Simulation summary

compound & space group & functional & result \\
\hline
Ni$_{3}$LiNa$_{2}$O$_{6}$ & P$\bar{1}$ & r2SCAN+U & V$_{zz}$(Na) -1.06 ×10²¹ V/m²; EFG asymmetry parameter η at the Na site 0.68; unsigned quadrupole coupling constant (QCC) of Na 2.67 MHz; position of the highest-frequency peak in the sodium NQR spectrum 1.43 MHz; V$_{zz}$(Li) 0.12 ×10²¹ V/m²; EFG asymmetry parameter η at the Li site 0.77 \\
Zr3Rh4Zn & R-3m & DFT (r2SCAN) & per-atom electron population of the occupied Zr(4d) states 2.9; occupied Zr 4d band centre relative to E$_{F}$ -3.31 eV; per-atom electron population of the occupied Rh(4d) states 8.4; occupied Rh 4d band centre relative to E$_{F}$ -3.23 eV; per-atom electron population of the occupied Zn(3d) states 10; occupied Zn 3d band centre relative to E$_{F}$ -7.45 eV \\
Li2TlBi3S6 & C2/m & DFT (r2SCAN) & calculated direct gap E$_{g}$^dir 0.64 eV; bandgap calculated with spin–orbit coupling (SOC) 0.19 eV \\
TlHg3F7 & C2/m & DFT (r2SCAN) & distance to the convex hull 36 meV/atom; crystal binding energy relative to isolated atoms 2.52 eV atom⁻¹; theoretical density 8.70 g cm⁻³; formation energy with SOC -1.608 eV atom⁻¹ \\
SnScCuSe$_{3}$ & P2$_{1}$/m & DFT (r2SCAN) & unsigned quadrupole coupling constant (QCC) of Sc 6.05 MHz; position of the highest-frequency peak in the scandium NQR spectrum 1.28 MHz; V$_{zz}$(Sn) -3.14 ×10²¹ V/m²; EFG asymmetry parameter η at the Sn site 0.88 \\
C$_{13}$H$_{14}$BrNO$_{3}$ & C2 & r2SCAN+rVV10 shifted to the HSE06 gap & n (λ = 589 nm, E at 47° to c) 1.67; refractive index along the b axis at 589 nm 1.73; index of refraction at 21° to the a-axis for a wavelength of 589 nm 1.76 \\
Pt$_{9}$Sc$_{5}$Ge$_{7}$ & P$\bar{6}$ & DFT (r2SCAN) & per-atom electron population of the occupied Ge(4p) states 3.1; occupied Ge 4p band centre relative to E$_{F}$ -4.19 eV \\
Pd$_{5}$CaSi$_{2}$ & Immm & DFT (r2SCAN) & per-atom electron population of the occupied Pd(4d) states 9.3; occupied Pd 4d band centre relative to E$_{F}$ -3.54 eV; per-atom electron population of the occupied Si(3p) states 2.8; occupied Si 3p band centre relative to E$_{F}$ -4.19 eV \\
AgInGaSn & Pmm2 & DFT (r2SCAN) & ε$_{2}$^inter(3 eV) 6.8; ε$_{2}$^inter(5 eV) 2.8 \\
K$_{4}$W$_{2}$O$_{6}$S$_{2}$·3H$_{2}$O & C2/c & DFT (r2SCAN) & calculated lowest direct bandgap including spin-orbit interaction 4.22 eV \\
Pd$_{4}$Ca$_{3}$Si$_{4}$ & I$\bar{4}$3m & DFT (r2SCAN) & unscreened Drude plasma energy 3.76 eV; lowest plasmon frequency 13.99 eV; LSPR quality factor −ε′/ε″ (λ = 633 nm) 0.17; α$_{s}$ (opaque sample) 45 %; visible light transmittance of a 10 nm film 31 %; average interband ε₂ between 800 and 2500 nm 23 \\
C$_{3}$H$_{5}$N$_{13}$O$_{2}$ & C2/c & hybrid DFT (HSE06) & calculated direct gap E$_{g}$^dir 4.58 eV; bandgap calculated with spin–orbit coupling (SOC) 4.58 eV \\
AlGa$_{2}$RhSc$_{3}$Ge$_{2}$ & Amm2 & DFT (r2SCAN) & formation energy from the elements -0.9 eV atom⁻¹ \\
CeLa$_{3}$K$_{3}$Se$_{8}$ & R$\bar{3}$m & r2SCAN+rVV10 & per-atom electron population of the occupied Ce(4f) states 1.0; barycentre of the filled part of the Ce 4f band referenced to the valence band edge E$_{v}$ -0.33 eV; per-atom electron population of the occupied Se(4p) states 4.8; barycentre of the filled part of the Se 4p band referenced to the valence band edge E$_{v}$ -1.00 eV \\
ZrSeSBr2 & P-1 & r2SCAN+rVV10 & in-plane electron effective mass 4.8 m_0; electron DOS mass m$_{de}$ 4.9 m_0; N$_{c}$ at room temperature 2.8e+20 cm^-3; energy difference between the first and second conduction bands 0.64 eV; hole effective mass m$_{h}$* 1.6 m_0; in-plane hole mass 2.2 m_0 \\
ordered Na$_{0.5}$Li$_{0.5}$NbTe$_{2}$ & P$\bar{3}$m1 & DFT (r2SCAN) & m$_{h}$ (∥ ab) 0.92 m_0; effective hole mass along the crystallographic c axis 0.73 m_0 \\